Calculated properties

Calculations on an O atom (bonded to 1 In, 1 Ga and 1 Zn; 3.97 Å from the defect) at an O vacancy holding two H (charge 0; as two H on metals; the missing O was bonded to 1 Ga and 2 Zn; nearest metals Ga at 1.8 Å, Zn at 2.0 Å, Zn at 2.8 Å, In at 2.9 Å and Ga at 3.7 Å) in amorphous InGaZnO4 of low density (4.75 g/cm³) with HSE06 on r²SCAN geometries (remark: such values missed their lab check; a learned potential made the glass) yield a ¹⁷O QCC (C_Q) of 3.63 MHz.

Calculations on a Si atom (in C6H16NSi; bonded to N and 2 C, and to O of the surface) of the adsorbed product of the step O-H* + SiMe3(NEt2) → O-SiMe2(NEt2)* + CH4 on a-SiO$_{2}$ (4.1 OH/nm²) (at a coverage of 0.69/nm²) with HSE06 ΔSCF on r²SCAN+rVV10 geometries (remark: its lab check passed, but had no case like this; one small patch, and a learned potential made the glass; the surface is metastable, as it has a lower form; the product may have lower forms) yield a BE(Si 2p3/2) relative to E$_{vac}$ of the surface prior to adsorption (single-line experimental calibration) of 106.99 eV and a XPS chemical shift of Si 2p3/2 from the substrate component of -1.92 eV.